- orthorhombic CdBeSe2 (space group Pna21): r²SCAN r2SCAN-calculated ε_inf 6.08
- rhombohedral K2Zr3Te4 (space group R3m): rev-vdW-DF2 volume 29.9 Å³ per atom
- orthorhombic Sr3SnH2 (space group Cmcm): r2SCAN+rVV10 bulk modulus 31 GPa
- (010)-oriented orthorhombic AuTaWO6 surface (space group C2221), on: cation: r²SCAN adsorption energy for H2O bound to a cationic metal or metalloid centre -0.92 eV, adsorption energy for NH3 bound to a cationic metal or metalloid centre -1.59 eV, cation-site adsorption energy of H2O relative to that of NH3 0.68 eV
- Bi2CoIrSe2 (space group P21), (102) surface: r²SCAN r2SCAN E_ads(H2, molecular) -0.15 eV
- RbCrTe2 (space group R-3m): HSE06 computed Eg^dir 1.38 eV, computed band gap with SOC 0.49 eV
- Li2Sr2ScGaN4 (space group P21): r²SCAN magnetic moment 0.00 μB/atom
- Ba4AgCu3S4F4 (space group P4/nmm), (100) surface: r²SCAN surface formation energy 0.58 J/m2
- orthorhombic lithium fluoride (space group Pnma): r²SCAN crystal density 2.06 g/cc, energy of cohesion 4.33 eV/atom [observed: LiF (Fm-3m): cohesive energy 4.35 eV per atom (single crystal); LiF (cubic, Fm-3m): density 2.635 g/cm³ (293 K)]
- tetragonal K2Ca(HF2)4 (space group P4/nnc): r²SCAN bulk modulus 37 GPa
- cubic Al32SbN31 (space group P-43m): r²SCAN crystal density 3.40 g/cc, energy above the lowest-energy combination of other phases 127 meV per atom, energy of cohesion 5.62 eV/atom
- tetragonal KCrP (space group P4/nmm), no spin: r2SCAN+rVV10 crystal density 2.76 g/cc, energy of cohesion 3.05 eV/atom, DOS(EF) 0.552 per eV per atom
- triclinic BaMg3Ga2Ge2O10Cl2 (space group P-1): HSE06 Nv*K* (electrons, HSE06) 1, HSE06 electron effective mass along the lightest direction 0.39 mₑ, effective mass m* of electrons along the axis of largest mass from the HSE06 hybrid functional 0.57 mₑ, minimum vertical separation between the two lowest conduction bands near the CBM (HSE06) 2.13 eV, assured n-type complexity factor calculated with the HSE06 hybrid functional 1, assured HSE06 electron DOS effective mass 0.44 mₑ
- orthorhombic Ca3SbAs (space group Pnma): r2SCAN+rVV10 formation energy -1.28 eV/atom
- KGaSe2 (space group C2/c): the study of doping limits (r2SCAN+rVV10, against HSE06's band edges) EF − EV at the p-type doping limit -0.03 eV, n-type Fermi-level pinning position below the conduction band edge 0.36 eV, larger of the doping-limit offsets EC − E_lim(n) and E_lim(p) − EV 0.36 eV
- tetragonal BaIrSi (space group P4/nmm): PBEsol (remark: the magnetic order is undecided) magnetic moment 0.07 μB/atom
- trigonal CsCaGeTe3 (space group P-31m): r2SCAN+rVV10 formation energy -1.06 eV/atom
- monoclinic PdHfF8 (space group C2/m): HSE06 computed Eg^dir 2.92 eV, computed band gap with SOC 2.75 eV
- orthorhombic Sc2In(AsO4)3 (space group Imma): r²SCAN modulus of elasticity in shear 71 GPa, Young's modulus E 186 GPa
- Ag7Al7TcHF32 (space group P1): r²SCAN formation energy -2.83 eV/atom
- BeCdPo2 (space group I-42d), interstitial H: the study of a defect (r2SCAN+rVV10, against HSE06's band edges) defect formation energy E_f (EF at midgap, most favorable chemical potentials) 1.84 eV
- (001)-oriented tetragonal Cr3Mn10Si5 surface (space group I4mm), slab: large: RPBE RPBE adsorption energy of C 1.76 eV, RPBE adsorption energy of O -0.21 eV, carbon adsorption energy minus oxygen adsorption energy calculated with the RPBE functional 1.97 eV
- Cd6Zn(SH)S6Cl (space group Cm): r2SCAN+rVV10 crystal density 4.35 g/cc, energy above the lowest-energy combination of other phases 64 meV per atom, energy of cohesion 2.93 eV/atom
- trigonal hafnium molybdate (space group P-3m1): DD-r2SCANH with spin-orbit coupling computed band gap 5.94 eV